crystal; space group; system; theory; remark; result
ordered CdTe0.5S0.5Se2; C2/m; 2 + 2 superlattice; LDA; -; heat of formation -0.2 eV per atom
Zn2VS4; I-4; -; SCAN; doubtful: it includes the strain energy of another functional's geometry; heat of formation -0.9 eV per atom
CHf2; Fd-3m; -; r2SCAN; -; "crystal density 12.47 g cm⁻³; mean nearest-neighbour distance 2.257 angstrom; lattice parameter a 9.230 angstrom; mean nearest-neighbour (NN) distance of hafnium for a coordination number of 3 2.257 angstrom"
ordered RbSr0.5Ca0.5As0.5P0.5; Pmm2; 1 + 1 superlattice; PET-OMat-S (machine-learned potential); -; heat of formation -0.8 eV per atom